{"formula": "NbNi2", "sg": "Cmcm", "case": "+1.6% biaxial strain in the (001) plane", "xc": "DFT-PBEsol", "remark": "without LO-TO splitting", "highest zone-center phonon [cm⁻¹]": 242}
{"formula": "Pt1 Rh1 Sc2", "sg": "#123", "xc": "hybrid DFT (HSE06)", "remark": "without LO-TO splitting", "highest zone-center phonon [cm⁻¹]": 319}